Calculated properties

InMe3 adsorbed on bare monoclinic ZrO2(001), adsorbed as the whole molecule, 0.93 per square nanometre | r²SCAN+rVV10 (remark: the surface is metastable, as it has a lower form) | shortest interfacial C-Zr bond, adsorbate C to substrate Zr: 2.49 Å | shortest interfacial In-O bond, adsorbate In to substrate O: 2.19 Å | largest change in In–C bond distance upon adsorption: 0.199 Å | largest change in C–H bond distance upon adsorption: 0.017 Å